Simulation summary

At the DFT-r2SCAN level, Ac₆AsS₅ (P3̄m1) shows a net moment of 0.00 μB per atom.
According to DFT-r2SCAN, SiB₁₂C₂(0 2 1) (Cm) (remark: may be polar) has a surface energy of 3.01 J/m².
At the r²SCAN+rVV10 level, Hg₂₄Mg₇GdPTe₃₁ (R3m) shows an energy of formation of -0.37 eV per atom.
At the DFT-r2SCAN level, OsFeW₂Ge₂(1 1 2) (P4̄m2) (no spin) shows a work function of 4.64 eV.
At the DFT-HSE06 level, BiOS (I4/mmm) shows a calculated least direct gap of 1.75 eV.
According to DFT-r2SCAN, AcLa₂BC₂N(2 0 1) (Cmcm) has a work function of 1.92 eV.
According to DFT-r2SCAN, Zr₂Se₃ (C2/m) has a net moment of 0.00 μB per atom.
According to r²SCANh, Zn15PtSn8O32 (C2/m) has a calculated band gap of 1.16 eV.